DFT-r2SCAN gives an extra Zn atom in amorphous Ti37Al27C36 (relaxed from the largest voids, mean over sites) (remark: a learned potential made the glass) a magnetic moment of Zn (at rest) of 0.0 μB and a distance from Zn to its nearest atom (at rest) of 2.20 Å.
DFT-r2SCAN predicts that Zn diffusion by exchange with a vacancy in cubic TiC (titanium(IV) carbide) (Fm-3m, cubic) (occupying the C lattice site, associated with a missing C atom) has a magnetic moment of Zn (in the lowest state) of 0.0 μB, a relaxation volume (in the lowest state) of 11.8 Å³, a shortest Zn-Ti distance (in the lowest state) of 2.38 Å and a shortest Zn-C distance (in the lowest state) of 3.04 Å.